Simulation summary

orthorhombic Sc3Ga2Al3As8 (scandium gallium aluminum arsenide) [Cmm2]
functional: PBEsol0
calculated bandgap energy: 2.00 eV

monoclinic SrGe2I6 [C2/m], -2% biaxial strain parallel to (001)
functional: GW (G0W0@r²SCAN)
calculated bandgap energy: 3.39 eV

monoclinic diphosphorus trisulfide [P2_1/m]
functional: r²SCAN+D4
calculated bandgap energy: 0.00 eV

monoclinic C31H19N3 [Cc], P = 1.5 GPa
functional: rVV10
calculated bandgap energy: 2.12 eV